Calculated properties

* HfTi4Se10 [P-3m1], neutral Ti vacancy (site 1 of 2), 45-atom cell, from the pure elements: MACE-MPA-0 (machine-learned potential) (remark: doubtful: it includes the strain energy of another functional's geometry) formation energy E_f 5.40 eV
* wolframite InTaO4 [P2/c], neutral Ta interstitial, 24-atom cell, from the pure elements: DFT-PBE formation energy E_f 3.86 eV
* hexagonal Bi1 Na6 Sb1 [#187], neutral lithium interstitial (Liᵢ), 24-atom supercell, referenced to the pure elements: SCAN (remark: doubtful: it includes the strain energy of another functional's geometry) formation energy E_f 0.51 eV
* trigonal Cr1 Mo3 N4 [#164], neutral oxygen interstitial (Oᵢ), 32-atom supercell, referenced to the pure elements: DFT-r2SCAN (remark: doubtful: it includes the strain energy of another functional's geometry) formation energy E_f 0.68 eV
* trigonal Ag3 As2 Ca3 P1 [#143], neutral arsenic vacancy (V_As) (next to 3 Ag and 6 Ca), 27-atom supercell, referenced to the pure elements: optB86b-vdW (remark: doubtful: it includes the strain energy of another functional's geometry) formation energy E_f 3.40 eV
* rhombohedral Ge2 Si1 Sn1 [#160], neutral tin vacancy (V_Sn) (site 1 of 2), 32-atom supercell, referenced to the pure elements: DFT-r2SCAN (remark: doubtful: it includes the strain energy of another functional's geometry) formation energy E_f 1.89 eV
* trigonal As1 Ca1 O6 Sb1 [#149], neutral calcium self-interstitial (Caᵢ), 27-atom supercell, referenced to the pure elements: MACE-MPA-0 (machine-learned potential) formation energy E_f -1.11 eV
* orthorhombic Ag1 Ca1 [#63], neutral silver-on-calcium antisite (Ag_Ca), Ag-rich case, periodic cell with 24 atoms: PET-MAD-S 1.6 (machine-learned potential) formation energy E_f 0.60 eV
* tetragonal P6 Pb1 Sn2 Zn3 [#115], neutral phosphorus vacancy (V_P) (site 3 of 3), 24-atom supercell, referenced to the pure elements: DFT-PBE formation energy E_f 0.55 eV
* monoclinic Si8 Ti3 Zr1 [#8], neutral silicon-on-titanium antisite (Si_Ti) (site 1 of 2), 24-atom supercell, referenced to the pure elements: DFT-PBEsol formation energy E_f 4.32 eV
* orthorhombic As1 In3 P2 [#44], neutral arsenic-on-phosphorus antisite (As_P), 30-atom supercell, referenced to the pure elements: SevenNet-0 (machine-learned potential) formation energy E_f -0.01 eV
* hexagonal Mo1 S2 Se2 V1 [#187], neutral vanadium vacancy (Vac_V), 24-atom supercell, referenced to the pure elements: PET-OMat-S (machine-learned potential) (remark: doubtful: it includes the strain energy of another functional's geometry) formation energy E_f 5.26 eV